Computed values

crystal & symmetry & theory & result \\
\hline
Sr3LuRhO6 & R-3c & r2SCAN & formation energy -2.8 eV/atom \\
FeCoRhGa & F-43m & r2SCAN & shear modulus 86.0 GPa; Young's modulus 226 GPa; Poisson ratio 0.32; density 9.47 g/cm³; hydrostatic bulk modulus 205 GPa; universal anisotropy index 1.2 \\